## Si₂N₂O (amorphous), one Ne atom, most favorable site in one cell, center to nearest glass atom 2.45 Å before insertion, shortest contact after insertion 2.51 Å for Ne–O
r2SCAN+rVV10 results
remark: not checked against measurements; a learned potential made the glass
solution energy (from the free gas, negative if bound): 0.06 eV
zero-point correction to the solution energy: 0.03 eV

## the reaction Al(CH3CH(CH2)CH3)3I* → Al(CH3CH(CH2)CH3)2I* + CH3CH(CH2)CH3* on Al-terminated Al3Ti(110)
r2SCAN+rVV10//rev-vdW-DF2 results
remark: this method puts whole depositions too far uphill
reaction energy (each species adsorbed separately): -0.42 eV